r2SCAN gives Br at a vacancy trap on the Al sublattice of Al₃Ni₂ (P-3m1) (most favorable of the nonequivalent Al sites, Br surrounded by 5 Ni and 3 Al atoms) a ħω_min of the three Br normal modes (frozen host) of 11 meV, a second-lowest of the three local vibrational mode energies of Br (host atoms fixed) of 11 meV and an energy of the highest of the three local vibrational modes of Br in a frozen host lattice of 18 meV.